Simulation summary

r²SCAN gives the (0001) facet of MgMn$_6$Sn$_6$ [No. 191] (remark: on (0001), with the saddle 0.49 eV below the gas) an E$_a$(H$_2$O(g) dissociative adsorption, r2SCAN) of 0.00 eV.
r²SCAN gives the (11-21) facet of C40 vanadium disilicide [No. 181] (remark: on (11−21), with the saddle 0.08 eV below the gas) an E$_a$(H$_2$O(g) dissociative adsorption, r2SCAN) of 0.00 eV.
r²SCAN gives the (103) surface of Hf2TiN [Immm] (remark: on (103), with the saddle 0.69 eV below the gas) an E$_a$(H$_2$O(g) dissociative adsorption, r2SCAN) of 0.00 eV.
r²SCAN predicts that the (110) facet of LiTmCu$_4$ [No. 216] (remark: on (110), with the saddle 0.82 eV below the gas) has an E$_a$(H$_2$O(g) dissociative adsorption, r2SCAN) of 0.00 eV.
r²SCAN predicts that the (10-12) facet of Hf$_2$TaC$_3$ [No. 164] (remark: on (10−12), with the saddle 0.45 eV below the gas) has an E$_a$(H$_2$O(g) dissociative adsorption, r2SCAN) of 0.00 eV.
r²SCAN gives the (101) facet of NbSn [No. 62] (remark: on (101), with the saddle 0.24 eV below the gas) an E$_a$(H$_2$O(g) dissociative adsorption, r2SCAN) of 0.00 eV.
r²SCAN predicts that the (102) surface of Cu2CdGeTe4 [I-42m] (remark: on (102), O next to Ge, H to Te) has an E$_a$(H$_2$O(g) dissociative adsorption, r2SCAN) of 0.31 eV, a r2SCAN H$_2$O* dissociation barrier of 0.92 eV, an E$_{TS}$(H$_2$O dissociation, r²SCAN) of 0.31 eV and a dissociative chemisorption energy of H$_2$O with fragments on neighbouring sites at the r²SCAN level of -0.18 eV.
r²SCAN predicts that the (001) surface of Zr4BN2 [C2/m] (remark: on (001), with the saddle 0.96 eV below the gas) has an E$_a$(H$_2$O(g) dissociative adsorption, r2SCAN) of 0.00 eV.